{"formula": "InAlGaN₃", "sg": "#31", "xc": "DFT-HSE06", "density [g/cm³]": 5.735, "mean distance to the nearest neighbour [Å]": 1.938, "lattice constant a [Å]": 3.248, "lattice constant b [Å]": 9.879, "lattice constant c [Å]": 4.576, "mean distance from Ga to its 4 nearest neighbours [Å]": 1.973}
{"formula": "Pd4Pt2Ge3", "sg": "Amm2", "xc": "DFT-r2SCAN", "density [g/cm³]": 12.51, "mean distance to the nearest neighbour [Å]": 2.514, "lattice constant a [Å]": 3.631, "lattice constant b [Å]": 11.45, "lattice constant c [Å]": 6.599, "mean distance from Pt to its 10 nearest neighbours [Å]": 2.756}
{"formula": "Ca₂AgC", "sg": "#63", "xc": "DFT-r2SCAN", "density [g/cm³]": 3.801, "mean distance to the nearest neighbour [Å]": 2.613, "lattice constant a [Å]": 3.518, "lattice constant b [Å]": 19.69, "lattice constant c [Å]": 5.045, "mean distance from C to its 6 nearest neighbours [Å]": 2.559}
{"formula": "Hf2MoTi2S5Se5", "sg": "Cm", "xc": "r2SCAN+rVV10", "density [g/cm³]": 5.565, "mean distance to the nearest neighbour [Å]": 2.493, "lattice constant a [Å]": 13.60, "lattice constant b [Å]": 3.536, "lattice constant c [Å]": 13.70, "β of the conventional cell [°]": 90.95}
{"formula": "Ca2Ir2RuAu", "sg": "C2/m", "xc": "DFT-r2SCAN", "density [g/cm³]": 11.49, "mean distance to the nearest neighbour [Å]": 2.781, "mean distance from Au to its 12 nearest neighbours [Å]": 2.928, "mean distance from Ru to its 12 nearest neighbours [Å]": 2.925}
{"formula": "ordered Mg₀.₂₅Zn₀.₅Cd₀.₂₅O", "sg": "#47", "xc": "DFT-PBEsol", "density [g/cm³]": 6.528, "mean distance to the nearest neighbour [Å]": 2.131, "lattice constant a [Å]": 3.073, "lattice constant b [Å]": 4.391, "lattice constant c [Å]": 6.248, "mean distance from Cd to its 6 nearest neighbours [Å]": 2.276}
{"formula": "ordered ZrS₀.₂Se₁.₈", "sg": "#8", "xc": "r2SCAN+D3(BJ)", "density [g/cm³]": 5.251, "mean distance to the nearest neighbour [Å]": 2.661, "lattice constant a [Å]": 32.66, "lattice constant b [Å]": 3.776, "lattice constant c [Å]": 6.147, "β of the conventional cell [°]": 90.07}
{"formula": "Ta₂NbV₃Ge₄", "sg": "#38", "xc": "DFT-r2SCAN", "density [g/cm³]": 9.753, "mean distance to the nearest neighbour [Å]": 2.539, "lattice constant a [Å]": 3.359, "lattice constant b [Å]": 9.478, "lattice constant c [Å]": 9.606, "mean distance from Nb to its 6 nearest neighbours [Å]": 2.669}
{"formula": "ordered LaIn₀.₅Ga₀.₅O₃", "sg": "#12", "xc": "DFT-HSE06", "density [g/cm³]": 7.181, "mean distance to the nearest neighbour [Å]": 2.078, "lattice constant a [Å]": 9.783, "lattice constant b [Å]": 5.632, "lattice constant c [Å]": 5.679, "β of the conventional cell [°]": 124.4}
{"formula": "Ti₂MnSeS₅", "sg": "#8", "xc": "r2SCAN+rVV10", "density [g/cm³]": 3.690, "mean distance to the nearest neighbour [Å]": 2.380, "lattice constant a [Å]": 12.91, "lattice constant b [Å]": 3.423, "lattice constant c [Å]": 8.354, "β of the conventional cell [°]": 108.1}
{"formula": "ordered SbTeSe₀.₅S₀.₅", "sg": "#2", "xc": "DFT-PBEsol", "density [g/cm³]": 5.893, "mean distance to the nearest neighbour [Å]": 2.615, "lattice constant a [Å]": 7.314, "lattice constant b [Å]": 7.550, "lattice constant c [Å]": 7.769, "mean distance from Se to its 3 nearest neighbours [Å]": 2.793}
{"formula": "TiNb₃Co₈Al₄", "sg": "#221", "xc": "DFT-PBEsol", "density [g/cm³]": 7.476, "mean distance to the nearest neighbour [Å]": 2.531, "lattice constant a [Å]": 5.860, "mean distance from Ti to its 8 nearest neighbours [Å]": 2.524, "mean distance from Nb to its 8 nearest neighbours [Å]": 2.542}